Within HSE, a (110) slab of tetragonal Mn-Fe-Co-Ni compound MnFe3CoNi (P4mm, no. 99) (3.5 Å thick layer) is found to have a net spin moment of 2.69 Bohr magnetons per atom. A (001) slab of orthorhombic Sc-Ti-In compound Sc5TiIn6 (Immm, no. 71) (19.9 Å thick layer) was studied in SOGGA, where its net spin moment equals 0.17 Bohr magnetons per atom. tetragonal BaGd2PdO5 (barium gadolinium palladium oxide) (P4/mbm, no. 127) was studied in HSE03, where its net spin moment equals 1.56 Bohr magnetons per atom. Within r²SCAN, trigonal UV2O6 (uranium vanadium oxide) (P-31m, no. 162) is found to have a net spin moment of 0.44 Bohr magnetons per atom. Within DFT-LDA, monoclinic Fe-Co-Ni compound FeCo4Ni8 (C2/m, no. 12) is found to have a net spin moment of 1.08 Bohr magnetons per atom. NbFe (Pm-3m) was studied in r²SCAN, where its net spin moment equals 0.55 Bohr magnetons per atom. cubic Mg-Tm compound MgTm (Pm-3m, no. 221) was studied in GGA-PBEsol, where its net spin moment equals 0.60 Bohr magnetons per atom. A (11-20) slab of rhombohedral La2ZnCrO6 (lanthanum zinc chromium oxide) (R-3, no. 148) (8.3 Å thick layer) was studied in r2SCAN+rVV10, where its net spin moment equals 0.20 Bohr magnetons per atom. MnFePtNi3 (P4mm) was studied in SOGGA, where its net spin moment equals 1.37 Bohr magnetons per atom. A (100) slab of tetragonal Co-Pt-Cu compound CoPtCu2 (I4/mmm, no. 139) (7.3 Å thick layer) was studied in r²SCAN, where its net spin moment equals 0.56 Bohr magnetons per atom. MnTa2F12 (P-1) was studied in DFT-LDA, where its net spin moment equals 0.33 Bohr magnetons per atom. trigonal SrRuFeO6 (strontium ruthenium iron oxide) (P312, no. 149) was studied in HSE, where its net spin moment equals 0.67 Bohr magnetons per atom. A (10-11) slab of rhombohedral MgMn2F6 (magnesium manganese fluoride) (R-3, no. 148) (9.2 Å thick layer) was studied in r2SCAN+rVV10, where its net spin moment equals 1.11 Bohr magnetons per atom. Within GGA-PBEsol, the (010) surface of Co2PdNi3 (C2/m) (11.4 Å film) is found to have a net spin moment of 1.00 Bohr magnetons per atom. A (010) slab of orthorhombic Zr2CrN3 (zirconium chromium nitride) (Immm, no. 71) (9.0 Å thick layer) was studied in HISS, where its net spin moment equals 0.41 Bohr magnetons per atom. The (10-10) surface of MnCo (P-3m1) (10.6 Å film) was studied in GGA-PBEsol (remark: doubtful), where its net spin moment equals 0.61 Bohr magnetons per atom.